| Formula | System | Functional | Remark | Result |
|---|---|---|---|---|
| single-silanol-terminated (101) surface of α-cristobalite SiO₂ with a hydroxyl density of 4.9 nm⁻² | etch step (*NH)SiF(CH3)2 + HF(g) + NH3(g) → *NH2 + NH3(g) + SiF2(CH3)2(g) (HF breaking the last Si-N back bond, with NH3 as the proton's relay), lateral cell size: 1.63 nm² | HSE06-D3(BJ)//r2SCAN+rVV10 with a CCSD(T) cluster correction | r2SCAN+rVV10 missed its lab check on barriers; a higher saddle may lie on the way; a proton is already shared or passed in the adsorbed state | intrinsic activation barrier (referenced to the adsorbed reactants) 0.65 eV; overall activation barrier including desorption (largest uphill energy difference from any state to a later one) 0.90 eV |
| Si₃₆O₇₅H₆ model of amorphous SiO₂ with a 1:6 OH-to-Si ratio | reaction Si-OH + HBr → Si-Br + H2O of one molecule with one Si-OH bond, 3 typical bonds, averaged | rev-vdW-DF2 on r2SCAN+rVV10 geometries | barely checked against measurements; the glass is a bond-switching model; probably about 0.2 eV too low, to judge by coupled cluster on molecules; a higher saddle may lie on the way; at some sites a higher saddle may lie on the way | activation energy relative to the molecule's lowest-energy state next to the bond 0.99 eV |
| H-covered InN(000-1) | reaction SiH2(g) + H* → SiH3* (insertion in a surface bond) at a surface N atom, H on three top atoms in four, 1.30 nm² cell | rev-vdW-DF2//r2SCAN+rVV10 | not checked against measurements; a higher saddle may lie on the way; a lower path may exist | transition-state energy relative to the adsorbed state 3.48 eV; reverse activation energy 2.99 eV |
| Si(100)-(2×1), with one H on each dimer atom | reaction Si-H* + Ti(OMe)4 → Si-Ti(OMe)3* + MeOH (ligand exchange on a hydrogen-ended surface), 1.18 nm² cell | rev-vdW-DF2//r2SCAN+rVV10 | not checked against measurements | transition-state energy above the adsorbed reactants 1.15 eV; ΔE‡ relative to separated reactants 0.63 eV; E_a,rev (from adsorbed products) 0.62 eV; largest energy rise from any state to any later state along the reaction coordinate, including product desorption 1.15 eV |
| clean Ge(001)-2×1 | reaction B(CH3)3(g) → B(CH3)2* + CH3* (dissociative adsorption; the two halves go to the two atoms of one dimer) at whichever two nearby dimer atoms give the lowest path (bare Ge and bare Ge), 2.56 nm² cell | rev-vdW-DF2//r2SCAN+rVV10 | r2SCAN+rVV10 missed its lab check on barriers | transition-state energy relative to the adsorbed state 0.67 eV; apparent activation energy (TS relative to the separated reactants) 0.23 eV; reverse activation energy 1.09 eV; overall energy barrier (largest rise from any state to a later one) 0.67 eV |
| bare GaAs(110) facet | reaction H2O → OH* + H* (dissociative adsorption), 1.35 nm² simulation cell | r2SCAN+rVV10 | this method missed its lab check on barriers | transition-state energy relative to the adsorbed state 1.53 eV; apparent activation energy (TS relative to the separated reactants) 0.56 eV; reverse activation energy 0.62 eV |
| otherwise clean GaN(10-10) | reaction OH* + H* → O* + H2(g) (elimination from an adsorbed fragment; the group's H leaves with the other site's H, and its O atom bonds to that site) at two bonded surface atoms (Ga-OH and N-H), 1.32 nm² cell | r2SCAN+rVV10 | not checked against measurements | E_a 4.76 eV; reverse activation barrier with an intermediate as starting state 0.69 eV |
| fluorinated α-Al2O3(0001), with 10.2 F per nm² | ligand transfer F* + SiCl(CH3)3 → Cl* + SiF(CH3)3, which hands Cl to a top Al atom (originally bonded to 2 O and 2 F), 1.37 nm² cell | rev-vdW-DF2//r2SCAN+rVV10 | r2SCAN+rVV10 missed its lab check on barriers; the starting site has a lower form | ΔE‡ relative to the adsorbed state 0.46 eV; energy of the transition state relative to the isolated reactants -0.24 eV; E_a,rev (from the adsorbed products) 0.64 eV |
| otherwise H-covered 4H-SiC(11-20) | reaction H(g) + F* → HF(g) (abstraction by a radical) at a surface Si atom, a neighbouring C bears H, 1.07 nm² cell | ωB97M-V//r2SCAN+rVV10 with a CCSD(T) cluster correction | r2SCAN+rVV10 missed its lab check on barriers; a barrierless path may exist; a lower path may exist | transition-state energy relative to the adsorbed state 2.03 eV; apparent activation energy (TS relative to the separated reactants) 2.06 eV; activation energy of the reverse reaction starting from the adsorbed products 1.49 eV; overall barrier height, largest energy difference between any state and a later, higher one, counting desorption 2.06 eV |
| Ru(0001)-(2×2)-O surface (0.25 ML, hcp sites) | reaction InMe3 → InMe2* + Me* (dissociative adsorption), 1.01 nm² simulation cell | RPBE//r2SCAN+rVV10 | r2SCAN+rVV10 missed its lab check on barriers; a barrierless path may exist; a higher saddle may lie on the way; the saddle covers only a later part of the step; the saddle may be that of another motion | E_a from the start of the path -0.06 eV; apparent activation energy (TS relative to the separated reactants) 0.16 eV; overall energy barrier (largest rise from any state to a later one) 0.44 eV |
| H-terminated AlN(0001) apart from the reaction site | reaction InCH3(g) + NH2* → NH(InH(CH3))* (insertion in a surface bond) at a surface Al atom, three out of four top-layer atoms carry H, as does an Al next to the site, 1.00 nm² simulation cell | HSE06-D3(BJ)//r2SCAN+rVV10 | not checked against measurements; a higher saddle may lie on the way; a lower path may exist; the path was followed in a higher electronic state; the surface rearranged as it relaxed | transition-state energy relative to the adsorbed state 3.10 eV; apparent activation energy (TS relative to the separated reactants) 0.42 eV; reverse activation energy 1.93 eV |
| hydrogen-passivated germanium (001) surface with 2×1 periodicity | reaction SnCl4(g) + H* → SnCl3* + HCl(g) (exchange with a surface group; the two bonds swap partners) at a surface Sn atom next to Ge, 2.56 nm² simulation cell | r2SCAN+rVV10 | not checked against measurements | transition-state energy relative to the adsorbed state 1.14 eV; apparent activation energy (TS relative to the separated reactants) 0.70 eV; activation energy of the reverse reaction starting from the adsorbed products 1.56 eV; overall barrier height, largest energy difference between any state and a later, higher one, counting desorption 1.14 eV |